First-principles data

crystal & space group & theory & result \\
\hline
B$_{2}$Cs$_{3}$O$_{6}$Y & P-3m1 & r2SCAN shifted to the HSE06 gap & refractive index for 589 nm light polarised normal to the c axis 1.77; n (E ∥ c, λ = 589 nm) 1.71 \\
Cl$_{2}$FPm & R3m & r2SCAN+rVV10 shifted to the HSE06 gap & refractive index for 589 nm light polarised normal to the c axis 1.83; n (E ∥ c, λ = 589 nm) 1.77 \\
Cs$_{2}$LiP & Cmcm & r2SCAN+rVV10 shifted to the HSE06 gap & real part of the refractive index for E ∥ a at 589 nm 3.00; refractive index n$_{b}$ at 589 nm 3.18; n (E ∥ c, λ = 589 nm) 3.05 \\
GeIO$_{6}$Rb & P312 & r2SCAN shifted to the HSE06 gap & refractive index for 589 nm light polarised normal to the c axis 1.76; n (E ∥ c, λ = 589 nm) 1.70 \\
Cd$_{7}$P$_{10}$ & Fdd2 & r2SCAN shifted to the HSE06 gap & real part of the refractive index for E ∥ a at 589 nm 3.99; refractive index n$_{b}$ at 589 nm 3.94; n (E ∥ c, λ = 589 nm) 3.95 \\
Tl2NdSmSe4 & P2/m & r2SCAN+rVV10 shifted to the HSE06 gap & refractive index n$_{b}$ at 589 nm 2.98; real part of the refractive index for E ∥ a at 589 nm 2.98; RI (λ = 589 nm, ⊥ ab plane) 3.04 \\
KCu2IBrCl & P21/m & r2SCAN+rVV10 shifted to the HSE06 gap & refractive index n$_{b}$ at 589 nm 2.02; n(589 nm) at 45° from c 2.02; index of refraction at 24° to the a-axis for a wavelength of 589 nm 2.10 \\
Na2CrPa2Se6 & P-1 & r2SCAN+rVV10 shifted to the HSE06 gap & refractive index n at 31° from [010] (λ = 589 nm) 2.28; refractive index at 589 nm nearly normal to the ab plane 2.31; index of refraction at 59° to the a-axis for a wavelength of 589 nm 2.69 \\